Computed values

Formula; Case; Functional; Remark; Result
a-Al2O3; reaction Al-O + CH3OH → Al-OCH3 + H-O of one molecule with one Al-O bond, one scissile bond of 2.08 Å selected for a low-lying transition state, with 5 O around the target Al and 3 Al around the leaving O, whose other bonds are at 88° and 125° to it; r²SCAN+rVV10; "a learned potential made the glass; other bonds change too; the attacked bond doesn't fully break"; zero-point correction to the reaction energy (from the free gas and the empty glass) 0.14 eV
amorphous In-Ga-Zn oxide (In:Ga:Zn = 1:3:2); "O atom (bonded to 1 Ga and 2 Zn; 3.61 Å from the defect) at interstitial H (charge +1; as a hydroxyl; nearest metals Zn at 2.4 Å, Zn at 2.5 Å, Ga at 2.6 Å, Zn at 2.7 Å and In at 2.7 Å)"; LAK on r²SCAN geometries; "such values missed their lab check; a learned potential made the glass"; quadrupole coupling C_Q of ¹⁷O 5.14 MHz
gaseous SnCl; -; PBE0-D3(BJ); spin-orbit coupling is treated only roughly; "Sn-Cl distance (centre to ligand) 2.369 Å; intrinsic atomic orbital charge on the central Sn 0.39 e; Bader charge on the central Sn 0.62 e"
beta-silicon nitride; tin atom occupying a silicon lattice site (SnSi), charge-neutral; DFT-r2SCAN; -; "on-site force constant of Sn (softest direction) 27.4 eV/Å²; on-site force constant of Sn (intermediate direction) 32.1 eV/Å²; on-site force constant of Sn (stiffest direction) 37.3 eV/Å²"
gas-phase dissociative ionization e⁻ + SiCpMe3 → SiMe3 + Cp⁺ + 2 e⁻; -; ωB97M-V//ωB97X-D3(BJ); not checked against measurements; thermochemical threshold energy at 0 K 11.62 eV
reaction AlH(N(CH3)2)* → Al(N(CH3)2)* + H* on Al-terminated RuAl(100); -; harmonic transition-state theory on rev-vdW-DF2; this method missed its lab check on barriers; "log10 of the forward rate constant in s⁻¹ (200 °C) 3.7; log10 of the forward rate constant in s⁻¹ (300 °C) 5.4; log10 of the forward rate constant in s⁻¹ (400 °C) 6.6; log10 of the backward rate constant in s⁻¹ (300 °C, per site at unit coverages) 10.0"
gas-phase ion-pair formation e⁻ + Sc(vinyl)Cl2 → Sc(vinyl)Cl⁺ + Cl⁻ + e⁻; -; PBE0-D3(BJ)//ωB97X-D3(BJ); not checked against measurements; thermochemical threshold energy at 0 K 8.00 eV
amorphous In-Ga-Zn oxide (In:Ga:Zn = 10:1:1); "In atom (bonded to 6 O; 3.55 Å from the defect) at interstitial H (charge -1; as H on metal; nearest metals In at 1.8 Å, In at 1.8 Å, In at 3.2 Å, In at 3.3 Å and In at 3.5 Å)"; HSE06 on r²SCAN geometries; "such values missed their lab check, which had only other elements; a learned potential made the glass; usually not the lowest form at this charge; includes a lasting rearrangement of the glass"; quadrupole coupling C_Q of ¹¹⁵In 135 MHz